Calculated properties

Q: What does r²SCAN give for Li2CaMgBr6 (space group R3)?
A: The atomic volume is 26 Å^3/atom.

Task: estimate the r²SCAN result for trigonal CPb3 (space group P3m1, trigonal).
Answer: atomic volume 27 Å^3/atom